First-principles data

Cm2Rh3Cu in R-3m by r2SCAN -> per-atom curium 6d orbital population (occupied states) 2.2, Cm 6d band centre vs. EF (occupied states) -2.75 eV, per-atom curium 5f orbital population (occupied states) 7.1, Cm 5f band centre vs. EF (occupied states) -3.29 eV, electron occupation of the 4d subshell per rhodium atom 8.3, centroid of the occupied Rh 4d PDOS (EF = 0) -2.40 eV
Mg3Zr in P4/mmm, No. 123 by r2SCAN -> electron occupation of the 4d subshell per zirconium atom 3.5, centroid of the occupied Zr 4d PDOS (EF = 0) -1.19 eV
LaY3B24 in Pmmm by r2SCAN -> electron occupation of the 5d subshell per lanthanum atom 1.6, centroid of the occupied La 5d PDOS (EF = 0) -5.08 eV, electron occupation of the 4f subshell per lanthanum atom 0.3, centroid of the occupied La 4f PDOS (EF = 0) -2.57 eV, electron occupation of the 4d subshell per yttrium atom 1.6, centroid of the occupied Y 4d PDOS (EF = 0) -4.51 eV
BaRhH3 in C222_1, No. 20 by r2SCAN -> electron occupation of the 5p subshell per barium atom 6.0, occupied Ba 5p band centre relative to the VBM -12.70 eV, electron occupation of the 4d subshell per rhodium atom 8.6, occupied Rh 4d band centre relative to the VBM -1.38 eV, electron occupation of the 1s subshell per hydrogen atom 1.3, occupied H 1s band centre relative to the VBM -3.97 eV
Ca2SnBr6 in R-3m by r²SCAN+rVV10 -> electron occupation of the 5s subshell per tin atom 2.0, occupied Sn 5s band centre relative to the VBM -4.78 eV, electron occupation of the 5p subshell per tin atom 1.4, electron occupation of the 4p subshell per bromine atom 5.6, occupied Br 4p band centre relative to the VBM -2.29 eV
AgTi2Te4 in P2/m by r²SCAN+rVV10 -> electron occupation of the 5p subshell per tellurium atom 4.5, centroid of the occupied Te 5p PDOS (EF = 0) -3.16 eV
AuSnBi2 in P4/nmm, No. 129 by r²SCAN+rVV10 -> electron occupation of the 5d subshell per gold atom 9.6, centroid of the occupied Au 5d PDOS (EF = 0) -5.09 eV, electron occupation of the 5s subshell per tin atom 1.7, centroid of the occupied Sn 5s PDOS (EF = 0) -6.94 eV, electron occupation of the 5p subshell per tin atom 2.5, centroid of the occupied Sn 5p PDOS (EF = 0) -3.33 eV
La2Rh4Ge3Bi in P-4m2, No. 115 by r2SCAN -> electron occupation of the 6p subshell per bismuth atom 3.0, centroid of the occupied Bi 6p PDOS (EF = 0) -3.86 eV
YNi3Be2 in P6/mmm, No. 191 by r2SCAN -> electron occupation of the 4d subshell per yttrium atom 2.1, centroid of the occupied Y 4d PDOS (EF = 0) -2.69 eV, electron occupation of the 3d subshell per nickel atom 8.8, centroid of the occupied Ni 3d PDOS (EF = 0) -2.18 eV
FePaF6 in Immm, No. 71 by r²SCAN+U -> electron occupation of the 2p subshell per fluorine atom 5.5, occupied F 2p band centre relative to the VBM -6.67 eV
CaPtGeSi2 in I4mm, No. 107 by r2SCAN -> electron occupation of the 5d subshell per platinum atom 9.0, centroid of the occupied Pt 5d PDOS (EF = 0) -4.84 eV, electron occupation of the 4s subshell per germanium atom 1.5, centroid of the occupied Ge 4s PDOS (EF = 0) -9.07 eV, electron occupation of the 4p subshell per germanium atom 3.1, centroid of the occupied Ge 4p PDOS (EF = 0) -3.85 eV
ZrAgAu2 in Pmmn, No. 59 by r2SCAN -> electron occupation of the 4d subshell per zirconium atom 3.2, centroid of the occupied Zr 4d PDOS (EF = 0) -2.73 eV, electron occupation of the 4d subshell per silver atom 9.8, centroid of the occupied Ag 4d PDOS (EF = 0) -5.06 eV, electron occupation of the 5d subshell per gold atom 9.6, centroid of the occupied Au 5d PDOS (EF = 0) -5.03 eV